Computed values

(0001) alpha-quartz GeO₂ surface [P3₁21, trigonal], 5.8 Å thick | DFT-HSE06 | ionization potential (IP) 9.37 eV
(100) orthorhombic WVSi₄ surface [Cmmm, orthorhombic], 11.2 Å thick | r2SCAN+rVV10 | E_vac − EF 4.20 eV